First-principles data

crystal	system	theory	remark	result
reaction SiH3CH3* → CH3* + SiH3* on Ni-terminated δ-Ni2Si(100) (axes b < a < c) precovered with 2.9 PF3 per nm²	1.05 nm² of surface per periodic cell	rev-vdW-DF2	the barrier may be too high, as the path starts above the reactants' lowest state; the layer rearranges into a higher form than its reference, and a lower one may exist	r(C···Si) of the scissile bond in the transition structure 2.65 Å; imaginary frequency of the transition state (magnitude, rigid slab) 103 cm^-1; net Bader charge of the adsorbate at the transition state 0.06 e; change in forward activation energy on including zero-point energy 0.01 eV
reaction SiCH3* + H* → CH4* + Si* on Ni/Si-terminated NiSi(010) (axes b < a < c)	-	rev-vdW-DF2	-	r(C···Si) of the scissile bond in the transition structure 2.19 Å; C-H separation at the saddle point for the nascent bond 1.40 Å; imaginary frequency of the transition state (magnitude, rigid slab) 1220 cm^-1; net Bader charge of the adsorbate at the transition state 0.23 e; change in forward activation energy on including zero-point energy -0.05 eV
fragmentation of surface-bound SiH3CH3 into surface-bound CH3 and SiH3 on silicon-terminated TaSi2(10-12) with 11.8 predeposited silicon atoms per square nanometer	1.53 nm² of surface per periodic cell	rev-vdW-DF2	-	r(C···Si) of the scissile bond in the transition structure 2.18 Å; imaginary frequency of the transition state (magnitude, rigid slab) 280 cm^-1; net Bader charge of the adsorbate at the transition state -0.10 e; change in forward activation energy on including zero-point energy -0.03 eV